| Crystal | Space group | System | Theory | Remark | avg. 1NN radial relaxation around the defect (+ outward, − inward) [Å] | Maximum displacement of a host atom from its unrelaxed position [Å] |
|---|---|---|---|---|---|---|
| YTaAl | P4/nmm, no. 129 | neutral missing yttrium atom (V_Y), supercell of 24 atoms | DFT (r2SCAN) | - | -0.161 | 0.162 |
| FeAlO4 | I4_1md, no. 109 | neutral missing oxygen atom (V_O) (next to 2 Al and 1 Fe), supercell of 36 atoms | DFT (r2SCAN) | not the ground state | 0.218 | 0.308 |
| TiCu5In2 | P4/mmm, no. 123 | neutral missing copper atom (V_Cu) (8-fold site), supercell of 32 atoms | DFT (r2SCAN) | - | 0.038 | 0.123 |
| K2Li2HfSe4 | C2/m, no. 12 | neutral missing selenium atom (V_Se) (3-fold site), supercell of 27 atoms | DFT (r2SCAN) | - | 0.278 | 0.457 |
| Mg2Sc2Pt3 | R-3m, no. 166 | neutral antisite platinum on the scandium sublattice (Pt_Sc), supercell of 49 atoms | DFT (r2SCAN) | - | -0.056 | 0.245 |
| B7P4AsSb2 | Cm, no. 8 | neutral missing boron atom (V_B) (site 7 of 7), supercell of 42 atoms | DFT (r2SCAN) | - | -0.069 | 0.314 |
| TiIr2Cu | P4/mmm | neutral Ti vacancy, 32-atom cell | DFT (r2SCAN) | - | -0.037 | 0.054 |
| InGa5Al2As8 | R3m, no. 160 | neutral missing arsenic atom (V_As) (site 5 of 8), supercell of 48 atoms | DFT (r2SCAN) | - | -0.340 | 0.475 |
| Nb2MoRu | P4/mmm, no. 123 | neutral antisite molybdenum on the ruthenium sublattice (Mo_Ru), supercell of 32 atoms | DFT (r2SCAN) | - | -0.005 | 0.020 |
| K2Po | Fm-3m | neutral Po vacancy, 24-atom cell | DFT (r2SCAN) | - | 0.038 | 0.038 |
| MgMo2Si2 | P4/mbm, no. 127 | neutral antisite magnesium on the molybdenum sublattice (Mg_Mo), supercell of 30 atoms | DFT (r2SCAN) | - | 0.040 | 0.045 |
| MgFeRhPt | F-43m, no. 216 | neutral antisite magnesium on the iron sublattice (Mg_Fe), supercell of 32 atoms | DFT-PBEsol | - | 0.059 | 0.067 |
| Pb4Sn4SeTe7 | Cm, no. 8 | neutral antisite lead on the tellurium sublattice (Pb_Te) (site 1 of 7), supercell of 48 atoms | DFT (r2SCAN) | doubtful: the cells may differ in a second way, such as a distortion that only some of them made, so their differences needn't come from the stated change | -0.040 | 0.248 |
| Ge4Si3 | I-4m2 | neutral Si vacancy (site 1 of 3), 70-atom cell | DFT (r2SCAN) | - | -0.244 | 0.342 |
| CeNi2P2 | I4/mmm | neutral P vacancy, 25-atom cell | DFT (r2SCAN) | - | 0.060 | 0.075 |
| MoRuRhCo | Pm, no. 6 | neutral missing ruthenium atom (V_Ru) (next to 2 Co, 4 Mo, 4 Rh and 2 Ru), supercell of 32 atoms | DFT (r2SCAN) | - | -0.035 | 0.082 |
| InGa2AlAs4 | I-4, no. 82 | neutral missing indium atom (V_In), supercell of 40 atoms | DFT (r2SCAN) | - | -0.246 | 0.247 |
| AuCu | Pmma, no. 51 | neutral missing gold atom (V_Au), supercell of 32 atoms | DFT (r2SCAN) | - | -0.060 | 0.090 |
| Ga8P7As | R3 | neutral P vacancy (site 1 of 3), 32-atom cell | DFT (r2SCAN) | - | -0.092 | 0.663 |
| Ba3CaSn2O9 | P-3m1 | neutral O vacancy (next to 1 Ca and 1 Sn), 30-atom cell | DFT (r2SCAN) | - | 0.111 | 0.353 |
| Ba2Mg3Al | R-3m, no. 166 | neutral missing aluminum atom (V_Al), supercell of 24 atoms | DFT (r2SCAN) | - | 0.203 | 0.211 |
| Al7P2As3Sb2 | R3m, no. 160 | neutral missing arsenic atom (V_As) (site 3 of 3), supercell of 56 atoms | DFT (r2SCAN) | - | -0.184 | 0.457 |
| K5CoSeO2 | P4/mmm, no. 123 | neutral missing selenium atom (V_Se), supercell of 36 atoms | DFT (r2SCAN) | - | 0.093 | 0.100 |
| Mg2CuInSe4 | Cm | neutral Se vacancy (next to 1 In and 3 Mg), 32-atom cell | DFT (r2SCAN) | - | -0.152 | 0.783 |